Simulation summary

HSE06 predicts that Zn in place of Al or In at the interface of In0.5Al0.5As on InP(001) (1.43×10¹⁴ per cm²) has an energy at the In site in bulk InP relative to the main interface site of 0.14 eV, an energy difference ΔE for In-site substitution in the first InP atomic layer, measured from the main interface site of 0.04 eV, an E(Al site, 2nd In₀.₅Al₀.₅As atomic layer) − E(main interface site) of 0.00 eV and an energy at the Al site in bulk In₀.₅Al₀.₅As relative to the main interface site of 0.01 eV.